Calculated properties

RPBE on rescaled r2SCAN geometries predicts that the V_Rh–C complex in AlRh (Pm-3m, No. 221) (C next to 4 Al and 1 Rh, including the vacancy's formation, C taken from CH4 with release of H2, removed Rh referred to the pure element) (remark: not checked against measurements) has an E_sol (no ZPE) of 6.11 eV and an E_sol incl. r2SCAN ZPE of 5.56 eV.
transition-state theory on HSE06-D3(BJ)//r2SCAN+rVV10 predicts that the reaction C3H9OSi* + H2 → C3H10OSi + H* at a full inhibitor layer of chlorotrimethylsilane (bound by SiMe3Cl + H* → SiC3H9* + HCl; 2.7 per nm²) on a-Al₂O₃ slab with 7.2 surface OH per nm² (1.11 nm² cell, gas at 10 Pa) (remark: r2SCAN+rVV10 missed its lab check on layers' densities and losses; one patch of a glass that a learned potential made; other bonds change too; the slab has a lower form) has a log10 of the site-normalized net reaction rate in s⁻¹ at 150 °C, with competing channels neglected of -19.1, a log10 of the site-normalized net reaction rate in s⁻¹ at 250 °C, with competing channels neglected of -14.0, a log10 of the site-normalized net reaction rate in s⁻¹ at 350 °C, with competing channels neglected of -10.9 and a log10 of the site-normalized net reaction rate in s⁻¹ at 450 °C, with competing channels neglected of -9.0.
r2SCAN+rVV10 predicts that the reaction Si-C + HF → Si-F + H-C of one molecule with one Si-C bond in amorphous SiBCN with 8% H (modelled as Si28B24N54C8H10) (at one 1.82 Å bond picked for a low transition state, with the attacked Si bonded to 3 N and 1 C, and the leaving C to 1 B and 2 Si at angles of 106° and 133° to the bond) (remark: this method missed its lab check on reaction energies; the glass is a bond-switching model; other bonds change too; this glass's gap and easiest reactions may be those of defects; the attacked bond doesn't fully break; counted from a lower form of the glass) has a Gibbs energy of reaction ΔrG (25 °C, all partial pressures 1 bar) of -1.04 eV, a Gibbs energy of reaction ΔrG (400 °C, all partial pressures 1 bar) of -0.45 eV and a Gibbs energy of reaction ΔrG (900 °C, all partial pressures 1 bar) of 0.31 eV.
DFT-r2SCAN gives a Zn atom (bonded to 4 O and 1 H; to 4 O without the defect; 1.90 Å from the defect) at an O vacancy holding one H (charge -1; as H on metal; the missing O was bonded to 1 In and 3 Zn; nearest metals In at 1.4 Å, Zn at 2.2 Å, Zn at 2.4 Å, Zn at 3.0 Å and In at 3.2 Å) in amorphous InGaZnO4 (remark: not checked against measurements; a learned potential made the glass; metals trap two of the electrons, and in HSE06 such forms are almost never as stable as charge +1; includes a lasting rearrangement of the glass; without the cell's charged background, about 0.2 eV higher per unit of positive charge; with the core hole its sign may differ) an initial-state Zn 1s core-level shift (CLS) from the mean Zn binding energy in the defect-free film of -0.12 eV and an initial-state chemical shift of the Zn 1s XPS binding energy from the same atom's defect-free value of -0.16 eV.
r2SCAN+rVV10 predicts that the band of the C-H stretch of CH2 bonded to C and N (the higher in wavenumber of 2 such; 3 modes per cell) at the reacting site after the step Si-H* + Hf(NEtMe)4 → Si-Hf(NEtMe)3* + HNEtMe on H–Si(111) (one Si–H bond per surface Si) (1.2 nm² cell) (remark: the product may have lower forms) has an average length of the stretching bonds of 1.095 angstrom and an axial component of the bond's Cartesian interatomic force constant of 29.0 eV/Å².
PBEsol + Boltzmann transport with a constant mean free path predicts that B1 BiY (r2SCAN structure) (remark: the same calculation in r2SCAN missed its lab check; without dispersion, so weakly bound layers or chains may lie too far apart; the mean Hall coefficient's sign depends on the scattering that is assumed) has an ordinary Hall effect (OHE) coefficient at 295 K (weak field, negative for electrons) of -8.03 ×10⁻¹⁰ m³/C.
DFT-r2SCAN predicts that an intact Si–O bond close to the interface between amorphous SiO₂ and the amorphous InGaZnO₄ beneath it (model 2) (0.8 Å into the amorphous SiO2 from interface 2, total charge 0, reaction: Si-O + H2O → Si-OH + H-O) (remark: one path at one site in one model; an end point may not be fully relaxed; the path dips below its end; not checked against measurements) has a ΔEFS vs. neutral site + H₂O(g) of 0.64 eV.
DFT (LDA) gives wurtzite ZnO with Ca on 16.7% of the cation sites (stress-free, one quasi-random Zn40Ca8O48 cell) (remark: not checked against measurements) an ε⊥^S (static, E ⊥ c) of 8.72 and a low-frequency dielectric constant for E ∥ c, clamped cell of 10.09.
DFT-HSE06 predicts that Cl at an interstitial site in amorphous In-Ga-Zn oxide (In:Ga:Zn = 4:1:1 at. ratio) (Fermi level at the conduction band minimum, against ½Cl2) (remark: a learned potential made the glass; not checked against measurements) has a standard deviation of the site-dependent formation energy for the charge state q = -1 of 0.39 eV.
DFT-r2SCAN predicts that an O atom (neighbours Ga at 1.85 Å (which has 3 O), Zn at 2.00 Å (4 O), In at 2.26 Å (6 O); 2.75 Å from the defect) at an O vacancy (charge +1; the missing O was bonded to 1 In, 1 Ga and 2 Zn; nearest metals Ga at 1.7 Å, Zn at 2.2 Å, In at 2.4 Å, Zn at 2.9 Å and Ga at 3.2 Å) in a-InGaZnO (In:Ga:Zn = 1:1:2) (remark: a learned potential made the glass; this form is never the stable one in HSE06) has a spin-up minus spin-down s-electron count in the atomic PAW sphere of 0.005 electrons and a p-electron spin moment of the atom within its PAW sphere of 0.056 electrons.
r2SCAN + T-matrix and Boltzmann transport gives a boron interstitial (Bᵢ) in cubic diamond (C) (charge -1, no free-carrier scattering, 1e20 defects/cm³) (remark: this method missed its lab check on dopants that give free carriers) a mean defect-induced phonon scattering rate at 4 THz of 0.33 ns⁻¹, a mean defect-induced phonon scattering rate at 6 THz of 2.0 ns⁻¹, a mean defect-induced phonon scattering rate at 8 THz of 9.0 ns⁻¹, a mean defect-induced phonon scattering rate at 12 THz of 180 ns⁻¹, a mean defect-induced phonon scattering rate at 16 THz of 130 ns⁻¹ and a mean defect-induced phonon scattering rate at 24 THz of 110 ns⁻¹.
r2SCAN+rVV10//PBE0-D3(BJ) gives the gas-phase reaction AlH2(iPr-amd) → AlH(CH3CH(CH3)NC(CH2)NCH(CH3)CH3) + H2 (iPr-amd: N,N'-diisopropylacetamidinate) (remark: the same calculation in ωB97M-V missed its lab check on main-group barriers) a ΔH‡ at 298 K for one step of 194.5 kJ mol⁻¹.